Calculated properties

Ge1 S2 Sb2 Te2, nanosheet, biaxial in-plane strain ε = -0.8%
functional: DFT (LDA)
reciprocal of the direction-averaged inverse hole effective mass: 1.950 m_0

Al3 As1 In1 N3 (P3m1)
functional: optB88-vdW
remark: doubtful: the k-mesh, or the interpolation on it, may be too coarse
DOS near EF (about ±0.2 eV): 0.125 states/eV per atom